Within r²SCAN linear response, Monte Carlo, AcMoO3 (space group R-3c) is found to have a Néel temperature by linear response of 693 K.